Compound; Theory; Remark; Result
amorphous Ge18Si10S72; HSE06; a learned potential made the glass; calculated gap without tail states 3.29 eV
amorphous SiO₂-Al₂O₃-Y₂O₃ (molar ratio 66.7:19.3:14); r²SCAN; a learned potential made the glass; static dielectric constant 8.07
amorphous ZnO-GeO₂-WO₃ (molar ratio 57:23:20); r²SCAN; a learned potential made the glass; static dielectric constant 13.0
amorphous Ge25As9Se66; r2SCAN+D3; a learned potential made the glass; formation energy -0.148 eV/atom
amorphous Si47Ta38Y15 oxynitride with 40% N; r²SCAN; a learned potential made the glass; formation energy -2.221 eV/atom
amorphous Al₀.₄Si₀.₃Y₀.₃O₁.₁₄N₀.₃₄; r²SCAN; a learned potential made the glass; static dielectric constant 10.4
amorphous Ta₂O₅-Bi₂O₃-BaO (molar ratio 41.7:25:33.3); r2SCAN with HSE06's shift; a learned potential made the glass; "calculated Tauc gap 4.15 eV; refractive index at 633 nm 2.109"
amorphous Se₅₄.₅As₂₄Ge₁₁.₅Si₁₀; HSE06; a learned potential made the glass; calculated gap without tail states 2.28 eV
amorphous Hf71Lu18Zr11 oxynitride with 50% N; r²SCAN; a learned potential made the glass; static dielectric constant 22.3
amorphous Se₄₈Te₂₇Ge₂₀Sb₅; r2SCAN with HSE06's shift; a learned potential made the glass; refractive index at 1550 nm 2.981
amorphous Ta₂O₅-PbO (34.7 mol% PbO, balance Ta₂O₅); r²SCAN; a learned potential made the glass; static dielectric constant 22.4
amorphous Te₄₅Se₃₀Ge₂₅; r2SCAN with HSE06's shift; a learned potential made the glass; refractive index at 1550 nm 3.401